First-principles data

formula	symmetry	method	result
Li5CaYbBi3	I4mm	r²SCAN	mass per unit volume 6.26 g/cc; E_hull (compound itself excluded from the hull) 19 meV atom⁻¹; cohesive energy per atom 2.67 eV per atom
B2CS	I-42d, tetragonal	r²SCAN	mass per unit volume 3.09 g/cc; cohesive energy per atom 5.96 eV per atom
CoMo(OH)6	P21, monoclinic	r2SCAN+U+rVV10	mass per unit volume 3.64 g/cc; E_hull (compound itself excluded from the hull) 48 meV atom⁻¹
YbPtIn2	Cmcm	GGA-PBE	mass per unit volume 10.81 g/cc; E_hull (compound itself excluded from the hull) -15 meV atom⁻¹; cohesive energy per atom 3.66 eV per atom; N(EF) 0.80 per eV per atom
TlBi2O4Br	P4/mmm, tetragonal	r2SCAN+rVV10	mass per unit volume 9.26 g/cc; E_hull (compound itself excluded from the hull) -11 meV atom⁻¹; cohesive energy per atom 3.74 eV per atom
CsBaAs2P5	P21/m, monoclinic	r2SCAN+rVV10	mass per unit volume 3.38 g/cc; E_hull (compound itself excluded from the hull) 26 meV atom⁻¹; cohesive energy per atom 3.54 eV per atom
Cs3Cd2F7	P4/mmm, tetragonal	r2SCAN+rVV10	mass per unit volume 5.41 g/cc; E_hull (compound itself excluded from the hull) 0 meV atom⁻¹; cohesive energy per atom 3.74 eV per atom
LaRuRhGa3	P-6m2, hexagonal	r²SCAN	mass per unit volume 8.55 g/cc; cohesive energy per atom 4.69 eV per atom; N(EF) 0.60 per eV per atom